CuTaSe3 (Pnma)
functional: r2SCAN shifted to the HSE06 gap
calculated excess of the optical onset over the energy gap: 0.09 eV
direct absorption onset at α = 10 μm⁻¹: 1.10 eV
direct absorption coefficient at 589 nm: 21 per μm
theoretical maximum power conversion efficiency of a 0.5 μm thick solar cell from direct absorption: 23.1 %